First-principles data

- isolated Ta adatom on Ru(0001) under 1.5% biaxial tensile strain: r2SCAN+rVV10 (remark: this method missed its lab check on metal adatoms) adsorption energy from the free atom (negative if bound) -8.174 eV
- lone manganese adatom on monolayer WS2: r2SCAN+rVV10 (remark: this method missed its lab check on metal adatoms; functionals disagree on its spin) adsorption energy from the free atom (negative if bound) -0.649 eV
- one Ti adatom on monolayer MoS2 stretched biaxially by 1.5%: rev-vdW-DF2 (remark: the same calculation in r2SCAN+rVV10 missed its lab check on metal adatoms; the adatom is metastable, as it's lower once it enters or rearranges the surface; functionals disagree on its spin) adsorption energy from the free atom (negative if bound) -2.996 eV
- single P adatom on the Rh(110) surface: DFT (PBEsol) (remark: not checked against measurements) adsorption energy from the free atom (negative if bound) -6.633 eV
- a single Bi adatom on bare NiSi(010), in the setting Pnma, whose b is the shortest axis: RPBE (remark: the same calculation in r2SCAN+rVV10 missed its lab check on metal adatoms; the thin slab distorts; the surface is metastable, as it has a lower form) adsorption energy from the free atom (negative if bound) -2.943 eV
- H/1T-HfSe2 monolayer (single adatom): DFT (PBEsol) (remark: not checked against measurements) adsorption energy from the free atom (negative if bound) -1.435 eV
- a single W adatom on Ta(110) under 3% of biaxial tension: DFT (PBEsol) (remark: the same calculation in r2SCAN+rVV10 missed its lab check on metal adatoms) adsorption energy from the free atom (negative if bound) -7.372 eV
- one adsorbed Si atom on the bare (110) surface of GaAs: HSE06+D3(BJ)//r2SCAN+rVV10 (remark: not checked against measurements; the adatom is metastable, as it's lower once it enters or rearranges the surface) adsorption energy from the free atom (negative if bound) -2.928 eV
- single Nb adatom on the Ni(111) surface: RPBE (remark: the same calculation in r2SCAN+rVV10 missed its lab check on metal adatoms) adsorption energy from the free atom (negative if bound) -5.069 eV
- isolated Pb adatom on H-covered Si(111) (H bound 1:1 to the top-layer Si atoms): r2SCAN+rVV10 (remark: this method missed its lab check on metal adatoms; it has partly or wholly broken a bond of the surface) adsorption energy from the free atom (negative if bound) -1.265 eV
- Ni single adatom on wurtzite-structure ZnO (10-10), no adsorbates: rev-vdW-DF2 (remark: the same calculation in r2SCAN+rVV10 missed its lab check on metal adatoms; the adatom is metastable, as it's lower once it enters or rearranges the surface; the program warned about an electronic state) adsorption energy from the free atom (negative if bound) -2.536 eV
- single Mo adatom on Al(111) with 0.25 ML W substituted into the top layer: RPBE (remark: the same calculation in r2SCAN+rVV10 missed its lab check on metal adatoms; the adatom is partly embedded, or the surface buckles under it; the added element's arrangement is assumed) adsorption energy from the free atom (negative if bound) -4.051 eV
- W on Ir(111)-supported pseudomorphic bilayer Cu (one adatom): DFT (PBEsol) (remark: the same calculation in r2SCAN+rVV10 missed its lab check on metal adatoms; the adatom is metastable, as it's lower once it enters or rearranges the surface; it's partly embedded in the top layer; functionals disagree on its spin; the added element's arrangement is assumed) adsorption energy from the free atom (negative if bound) -4.546 eV
- a single Au adatom on Pt(111) under 3% of biaxial compression: DFT (PBEsol) (remark: the same calculation in r2SCAN+rVV10 missed its lab check on metal adatoms; the adatom is partly embedded, or the surface buckles under it; probably depends on the cell's size) adsorption energy from the free atom (negative if bound) -3.032 eV
- a single Co adatom on Zr(0001): DFT (PBEsol) (remark: the same calculation in r2SCAN+rVV10 missed its lab check on metal adatoms; the adatom is metastable, as it's lower once it enters or rearranges the surface; functionals disagree on its spin) adsorption energy from the free atom (negative if bound) -5.549 eV
- one Ir adatom on monolayer WSe2 stretched biaxially by 3%: DFT (PBEsol) (remark: the same calculation in r2SCAN+rVV10 missed its lab check on metal adatoms) adsorption energy from the free atom (negative if bound) -3.649 eV
- Pd/H/Ge(100)-(2×1) (single Pd adatom, one H per dimer atom): r2SCAN+rVV10 (remark: this method missed its lab check on metal adatoms; the adatom is metastable, as it's lower once it enters or rearranges the surface) adsorption energy from the free atom (negative if bound) -3.392 eV
- Si/1T-ZrS2 monolayer (single adatom): r2SCAN+rVV10 (remark: not checked against measurements; may depend on the cell and k-mesh) adsorption energy from the free atom (negative if bound) -2.843 eV
- single Ge adatom on the Cu(111) surface: RPBE (remark: not checked against measurements) adsorption energy from the free atom (negative if bound) -3.056 eV
- single Pt adatom on the Nb(100) surface: DFT (PBEsol) (remark: the same calculation in r2SCAN+rVV10 missed its lab check on metal adatoms) adsorption energy from the free atom (negative if bound) -7.879 eV
- single B adatom on the Os(0001) surface: r2SCAN+rVV10 (remark: not checked against measurements) adsorption energy from the free atom (negative if bound) -6.661 eV
- Ti/Co(0001) (single adatom, 1.5% biaxial compression): r2SCAN+rVV10 (remark: this method missed its lab check on metal adatoms) adsorption energy from the free atom (negative if bound) -4.986 eV
- Ag₁/h-BN monolayer (single adatom): HSE06+D3(BJ)//r2SCAN+rVV10 (remark: the same calculation in r2SCAN+rVV10 missed its lab check on metal adatoms) adsorption energy from the free atom (negative if bound) -0.244 eV
- single Si adatom on the Pd(100) surface: r2SCAN+rVV10 (remark: not checked against measurements; the slab's magnetism may be an artefact) adsorption energy from the free atom (negative if bound) -7.212 eV
- one adsorbed Zr atom on the bare (100) surface of ZrN: r2SCAN+rVV10 (remark: this method missed its lab check on metal adatoms; the program warned about an electronic state) adsorption energy from the free atom (negative if bound) -3.917 eV
- single Rh adatom on the Re(0001) surface: DFT (PBEsol) (remark: the same calculation in r2SCAN+rVV10 missed its lab check on metal adatoms) adsorption energy from the free atom (negative if bound) -6.173 eV
- a single Sb adatom on monolayer 1T-HfS2: DFT (PBEsol) (remark: not checked against measurements) adsorption energy from the free atom (negative if bound) -1.015 eV
- one adsorbed In atom on the bare (10-10) surface of GaN: rev-vdW-DF2 (remark: the same calculation in r2SCAN+rVV10 missed its lab check on metal adatoms) adsorption energy from the free atom (negative if bound) -2.147 eV
- single Hf adatom on the W(110) surface: RPBE (remark: the same calculation in r2SCAN+rVV10 missed its lab check on metal adatoms) adsorption energy from the free atom (negative if bound) -5.883 eV
- single Re adatom on the Ag(111) surface: DFT (PBEsol) (remark: the same calculation in r2SCAN+rVV10 missed its lab check on metal adatoms) adsorption energy from the free atom (negative if bound) -2.474 eV
- one adsorbed Ga atom on the bare (100) surface of MgO: DFT (PBEsol) (remark: the same calculation in r2SCAN+rVV10 missed its lab check on metal adatoms) adsorption energy from the free atom (negative if bound) -0.980 eV
- Ge/β-Mo2N(001) (single adatom, clean surface): r2SCAN+rVV10 (remark: not checked against measurements; the slab's magnetism may be an artefact) adsorption energy from the free atom (negative if bound) -5.239 eV